Calculated properties

crystal  symmetry  system  functional  remark  result
tetragonal intermetallic Sc₅In₂Al  I4/mmm  -  HISS  -  computed band gap Eg 0.00 eV
orthorhombic silicon monoselenide  Cmc2₁  2D sheet, 3 layers  MVS  -  conduction band minimum below the vacuum level 4.24 eV
Mn2Zn5Ga  Pbam  -  HSE06  -  density of states within about 0.4 eV of the Fermi energy 0.301 states/eV per atom; spin polarisation in the vicinity of the Fermi level -34.37 %; largest on-site spin moment 3.792 μ_B
trigonal La₂H₂Cl₃I  P3m1  F_Cl (site 2 of 3), 1 in 12  MN12-SX  -  computed largest gap near EF 4.407 eV; computed highest occupied to lowest unoccupied eigenvalue gap 4.407 eV
L21 InAg₂Sc  -  Cu_Ag, 1 in 16  r2SCAN  -  energy of substitution 0.09 eV
ferroelectric orthorhombic hafnium oxide  -  W_Hf, 1 in 8  HSE06  doubtful: it includes the strain energy of another functional's geometry  energy of substitution 6.48 eV
orthorhombic TiVO₄ (titanium vanadium oxide)  Pmc2₁  neutral Vac_V, 24-atom cell, from the pure elements  LDA  doubtful: it includes the strain energy of another functional's geometry  E_f 6.65 eV
rhombohedral InCdAsS  R3m  (112̄0) face, 10.6 Å film  HSE06  -  computed band gap Eg 1.76 eV
tetragonal ordered MgSe₀.₈Te₀.₂  I4̄m2  -  HSE06  -  computed minimum vertical band gap 2.950 eV
trigonal PNO  P3₂  C_N, 16.7% C  TPSS  -  net spin magnetic moment per cell 1 μ_B; largest on-site spin moment 0.378 μ_B
Heusler Co₂FeGe  Fm3̄m  -  SOGGA  doubtful  spin polarisation in the vicinity of the Fermi level -66.83 %
monoclinic Ti₂Te₃ (titanium telluride)  C2/m  -  r2SCAN+SOC  doubtful: it includes the strain energy of another functional's geometry  ΔHf -0.81 eV per atom